Simulation summary

Calculations on MgHfCuIn (P4mm) with DFT-r2SCAN (remark: metallic, and in good metals electrons carry most of the heat) yield a B/G of 2.06, a longitudinal sound velocity of 3.87 km s⁻¹, a transverse sound velocity of 2.10 km s⁻¹, an average sound velocity of 2.35 km s⁻¹, a Debye temperature (ΘD) of 263 K and a minimum lattice thermal conductivity of 0.64 W/m·K.
Calculations on BaIn2Sb2 (P63/mmc) with r2SCAN+rVV10 (remark: metallic, and in good metals electrons carry most of the heat) yield a B/G of 1.74, a longitudinal sound velocity of 3.52 km s⁻¹, a transverse sound velocity of 2.01 km s⁻¹, an average sound velocity of 2.23 km s⁻¹, a Debye temperature (ΘD) of 202 K and a minimum lattice thermal conductivity of 0.39 W/m·K.
Calculations on C16H16I2O14Zn2 (C2) with r2SCAN+rVV10 yield a B/G of 1.97, a longitudinal sound velocity of 3.76 km s⁻¹, a transverse sound velocity of 2.07 km s⁻¹, an average sound velocity of 2.30 km s⁻¹, a Debye temperature (ΘD) of 304 K and a minimum lattice thermal conductivity of 0.86 W/m·K.
With DFT-r2SCAN, we obtain for La2Ir2Ge (C2/c) (remark: metallic, and in good metals electrons carry most of the heat) a B/G of 3.43, a longitudinal sound velocity of 3.70 km s⁻¹, a transverse sound velocity of 1.70 km s⁻¹, an average sound velocity of 1.91 km s⁻¹, a Debye temperature (ΘD) of 203 K and a minimum lattice thermal conductivity of 0.50 W/m·K.
Calculations on Sc5Zr4Ag (P4/mmm) with DFT-r2SCAN (remark: metallic, and in good metals electrons carry most of the heat) yield a B/G of 2.05, a longitudinal sound velocity of 4.89 km s⁻¹, a transverse sound velocity of 2.66 km s⁻¹, an average sound velocity of 2.96 km s⁻¹, a Debye temperature (ΘD) of 310 K and a minimum lattice thermal conductivity of 0.70 W/m·K.
With r2SCAN+rVV10, we obtain for HgCdSe2 (Cm) a B/G of 4.10, a longitudinal sound velocity of 3.22 km s⁻¹, a transverse sound velocity of 1.38 km s⁻¹, an average sound velocity of 1.56 km s⁻¹, a Debye temperature (ΘD) of 152 K and a minimum lattice thermal conductivity of 0.36 W/m·K.
Calculations on AlSbO3 (P212121) with r2SCAN+rVV10 yield a B/G of 1.54, a longitudinal sound velocity of 3.91 km s⁻¹, a transverse sound velocity of 2.31 km s⁻¹, an average sound velocity of 2.56 km s⁻¹, a Debye temperature (ΘD) of 308 K and a minimum lattice thermal conductivity of 0.78 W/m·K.
With DFT-r2SCAN, we obtain for BaAgCr2O8 (P-1) a B/G of 2.14, a longitudinal sound velocity of 4.14 km s⁻¹, a transverse sound velocity of 2.22 km s⁻¹, an average sound velocity of 2.48 km s⁻¹, a Debye temperature (ΘD) of 305 K and a minimum lattice thermal conductivity of 0.82 W/m·K.
Calculations on Mn6O5F7 (P1) with r2SCAN+U yield a B/G of 2.09, a longitudinal sound velocity of 5.78 km s⁻¹, a transverse sound velocity of 3.13 km s⁻¹, an average sound velocity of 3.49 km s⁻¹, a Debye temperature (ΘD) of 460 K and a minimum lattice thermal conductivity of 1.3 W/m·K.
With DFT-r2SCAN, we obtain for Ca8Cr3N8 (C2/m) (remark: metallic, and in good metals electrons carry most of the heat) a B/G of 1.78, a longitudinal sound velocity of 6.66 km s⁻¹, a transverse sound velocity of 3.78 km s⁻¹, an average sound velocity of 4.20 km s⁻¹, a Debye temperature (ΘD) of 495 K and a minimum lattice thermal conductivity of 1.2 W/m·K.
With DFT-r2SCAN, we obtain for half-Heusler TiPtGe (F-43m) a B/G of 2.48, a longitudinal sound velocity of 5.08 km s⁻¹, a transverse sound velocity of 2.60 km s⁻¹, an average sound velocity of 2.91 km s⁻¹, a Debye temperature (ΘD) of 334 K and a minimum lattice thermal conductivity of 0.85 W/m·K.
Calculations on Tl2Pb(SeO4)2 (R-3m) with r2SCAN+rVV10 yield a B/G of 3.34, a longitudinal sound velocity of 3.02 km s⁻¹, a transverse sound velocity of 1.40 km s⁻¹, an average sound velocity of 1.58 km s⁻¹, a Debye temperature (ΘD) of 186 K and a minimum lattice thermal conductivity of 0.51 W/m·K.
Calculations on Mo3Ir5 (Amm2) with DFT-r2SCAN (remark: metallic, and in good metals electrons carry most of the heat) yield a B/G of 1.72, a longitudinal sound velocity of 5.89 km s⁻¹, a transverse sound velocity of 3.37 km s⁻¹, an average sound velocity of 3.74 km s⁻¹, a Debye temperature (ΘD) of 456 K and a minimum lattice thermal conductivity of 1.2 W/m·K.
With DFT-r2SCAN, we obtain for La3Zn2Si2 (Immm) (remark: metallic, and in good metals electrons carry most of the heat) a B/G of 1.57, a longitudinal sound velocity of 4.61 km s⁻¹, a transverse sound velocity of 2.71 km s⁻¹, an average sound velocity of 3.00 km s⁻¹, a Debye temperature (ΘD) of 305 K and a minimum lattice thermal conductivity of 0.65 W/m·K.
With DFT-r2SCAN, we obtain for Y7Co2Te2 (Imm2) (remark: metallic, and in good metals electrons carry most of the heat) a B/G of 1.73, a longitudinal sound velocity of 4.30 km s⁻¹, a transverse sound velocity of 2.46 km s⁻¹, an average sound velocity of 2.73 km s⁻¹, a Debye temperature (ΘD) of 272 K and a minimum lattice thermal conductivity of 0.57 W/m·K.
With r2SCAN+rVV10, we obtain for Pt2SnO6 (C2/m) a B/G of 1.61, a longitudinal sound velocity of 4.29 km s⁻¹, a transverse sound velocity of 2.50 km s⁻¹, an average sound velocity of 2.78 km s⁻¹, a Debye temperature (ΘD) of 361 K and a minimum lattice thermal conductivity of 0.99 W/m·K.
With DFT-r2SCAN, we obtain for RhIrPt2 (P4mm) (remark: metallic, and in good metals electrons carry most of the heat) a B/G of 2.43, a longitudinal sound velocity of 4.86 km s⁻¹, a transverse sound velocity of 2.50 km s⁻¹, an average sound velocity of 2.80 km s⁻¹, a Debye temperature (ΘD) of 341 K and a minimum lattice thermal conductivity of 0.92 W/m·K.
Calculations on BiZrNbO6 (P-31c) with DFT-r2SCAN yield a B/G of 2.17, a longitudinal sound velocity of 5.99 km s⁻¹, a transverse sound velocity of 3.20 km s⁻¹, an average sound velocity of 3.57 km s⁻¹, a Debye temperature (ΘD) of 444 K and a minimum lattice thermal conductivity of 1.2 W/m·K.
Calculations on LaTiSbO6 (P312) with DFT-r2SCAN yield a B/G of 2.56, a longitudinal sound velocity of 6.34 km s⁻¹, a transverse sound velocity of 3.21 km s⁻¹, an average sound velocity of 3.60 km s⁻¹, a Debye temperature (ΘD) of 449 K and a minimum lattice thermal conductivity of 1.2 W/m·K.
With r2SCAN+rVV10, we obtain for BiN3S4Cl4 (P-1) a B/G of 2.23, a longitudinal sound velocity of 2.80 km s⁻¹, a transverse sound velocity of 1.48 km s⁻¹, an average sound velocity of 1.66 km s⁻¹, a Debye temperature (ΘD) of 172 K and a minimum lattice thermal conductivity of 0.39 W/m·K.
Calculations on NbSbO4 (P-1) with DFT-r2SCAN yield a B/G of 1.66, a longitudinal sound velocity of 4.57 km s⁻¹, a transverse sound velocity of 2.64 km s⁻¹, an average sound velocity of 2.93 km s⁻¹, a Debye temperature (ΘD) of 363 K and a minimum lattice thermal conductivity of 0.95 W/m·K.
Calculations on Ca2NbPt3Si4 (P-4m2) with DFT-r2SCAN (remark: metallic, and in good metals electrons carry most of the heat) yield a B/G of 3.00, a longitudinal sound velocity of 4.87 km s⁻¹, a transverse sound velocity of 2.34 km s⁻¹, an average sound velocity of 2.63 km s⁻¹, a Debye temperature (ΘD) of 299 K and a minimum lattice thermal conductivity of 0.77 W/m·K.
Calculations on Sc4CoNi2Ir (R-3m) with DFT-r2SCAN (remark: metallic, and in good metals electrons carry most of the heat) yield a B/G of 1.87, a longitudinal sound velocity of 5.39 km s⁻¹, a transverse sound velocity of 3.01 km s⁻¹, an average sound velocity of 3.36 km s⁻¹, a Debye temperature (ΘD) of 396 K and a minimum lattice thermal conductivity of 1.0 W/m·K.
Calculations on Ca2Au4GaAl3 (P-4m2) with DFT-r2SCAN (remark: metallic, and in good metals electrons carry most of the heat) yield a B/G of 3.25, a longitudinal sound velocity of 3.85 km s⁻¹, a transverse sound velocity of 1.80 km s⁻¹, an average sound velocity of 2.02 km s⁻¹, a Debye temperature (ΘD) of 221 K and a minimum lattice thermal conductivity of 0.56 W/m·K.